DFT results

## V₄Rh₄Ga₂BiSb (I4̄)
r²SCAN+rVV10 results
remark: doubtful
CBM effective mass: 0.44 m_e

## Y₂TaVO₈ (I4̄m2)
DFT-PBEsol results
CBM effective mass: 1.50 m_e

## RbAlBr₅Cl (P1)
r²SCAN+D3(BJ)-ATM results
remark: doubtful
CBM effective mass: 1.69 m_e

## BaPb₂O₃ (Immm)
HLE17 results
CBM effective mass: 0.37 m_e

## ordered Na₀.₅Li₀.₅SnCl₃ (R3)
DFT (r2SCAN) results
CBM effective mass: 1.10 m_e

## KLi₂Sb (R3̄m)
DFT-PBEsol results
CBM effective mass: 0.19 m_e

## YScO₂H₂ (P4̄m2)
DFT-PBEsol results
CBM effective mass: 0.83 m_e

## GaAl₂BN₄ (I4̄2m)
DFT (r2SCAN) results
CBM effective mass: 0.39 m_e

## ScHBrI (R3m)
HSE06+D3(BJ) results
CBM effective mass: 0.98 m_e

## Ba₃Ca₂Bi₂O₂ (P4̄m2)
DFT-PBEsol results
CBM effective mass: 0.18 m_e

## Li2MgThTe4 (P2/m)
DFT-PBEsol results
CBM effective mass: 0.49 m_e

## Sn₃SSe₅ (R3)
AK13 results
CBM effective mass: 0.51 m_e

## Sr₃BN₃ (P4/mmm)
hybrid DFT (HSE06) results
CBM effective mass: 0.33 m_e

## Sn₂HfSiO₆ (R3)
TASK results
CBM effective mass: 1.06 m_e

## Li3AuSe2 (R-3c)
DFT-PBEsol results
CBM effective mass: 0.30 m_e

## MgCd₃Zn₃S₇ (R3m)
r²SCAN+D4 results
CBM effective mass: 0.20 m_e

## Fr₂Ga₂Sb₂O (C2/m)
DFT (r2SCAN) results
CBM effective mass: 0.22 m_e

## Rb3Li2I5 (Immm)
DFT-PBEsol results
CBM effective mass: 0.29 m_e

## MgWO₄ (P2₁/c)
r²SCAN+rVV10 results
CBM effective mass: 2.27 m_e

## CsNaS (P-6m2)
SCAN results
CBM effective mass: 0.33 m_e

## CsN₃ (R3̄m)
SG4 results
CBM effective mass: 0.86 m_e

## ordered Mg₂Si₀.₅Ge₀.₅O₄ (P3m1)
HLE17 results
CBM effective mass: 0.51 m_e

## CdGa₂O₄ (P4̄2m)
DFT (r2SCAN) results
CBM effective mass: 0.27 m_e

## Be₄MgSe₄Te (Imm2)
DFT (LDA) results
CBM effective mass: 0.41 m_e

## BaSr₂WO₆ (C2/m)
DFT-PBEsol results
CBM effective mass: 0.84 m_e

## Zr₂SnPtS₈ (P3m1)
rVV10 results
CBM effective mass: 0.59 m_e

## Ti₂Ru₃Bi₂ (R3m)
optB88-vdW results
CBM effective mass: 0.71 m_e

## B₄P₂AsSb (Amm2)
DFT (r2SCAN) results
CBM effective mass: 0.30 m_e

## ordered BeCdSe₁.₅Te₀.₅ (Pm)
DFT (r2SCAN) results
CBM effective mass: 0.16 m_e

## LiZn₂AlO₄ (I4̄2m)
DFT-PBEsol results
CBM effective mass: 0.32 m_e

## In2GaAl2N5 (Cm)
DFT (r2SCAN) results
CBM effective mass: 0.19 m_e

## ordered LiZnAs₀.₅P₀.₅ (Cm)
DFT-PBEsol results
CBM effective mass: 0.18 m_e